First-principles data

compound & system & theory & remark & result \\
\hline
amorphous 1:2:1 indium-gallium-zinc oxide & O atom (bonded to 2 In and 1 Ga at 1.89 to 2.17 Å), non-defective cell, melt-quench realization 2 & LAK on r2SCAN geometries & such values missed their lab check; a learned potential made the glass & quadrupole coupling C_Q of ¹⁷O 3.68 MHz \\
O$_{2}$ as a molecular interstitial in an amorphous oxide with cation composition In:Zn = 5:1 & averaged over sites neighbouring voids & HSE06 (relaxed in HSE06) & a learned potential made the glass; not checked against measurements, and a related check on crystals missed & transition level below conduction band (0/-2) 0.18 eV; transition level below conduction band (0/-1) 0.43 eV; transition level below conduction band (-1/-2) -0.03 eV \\
Ruddlesden-Popper Sr2TiO4 & (001) film at -1% biaxial strain, space group I4/mmm, the ideal Ruddlesden-Popper cell's axes a ≤ b & PBEsol on r2SCAN+rVV10 geometries & this method missed its lab check & optical permittivity along a 5.17; optical permittivity along b 5.17; optical permittivity along c 4.80 \\
Cu$_{2}$O(100) with a bridging OH density of 5.6 nm⁻², as a model of the native oxide on Cu & reaction SiMe2(NMe2)2 → SiMe2(NMe2)* + NMe2* (with further changes of bonds; SiMe2(NMe2)2 = bis(dimethylamino)dimethylsilane), in-plane cell area 1.43 nm² & r2SCAN+rVV10 & other bonds change too & length of the new Si-O bond in the product 1.61 Å; length of the new N-Cu bond in the product 1.90 Å \\